Q: What does HSEsol give for B2 PdAl (Pm-3m)?
A: The volume per atom is 13.9 Å^3/atom.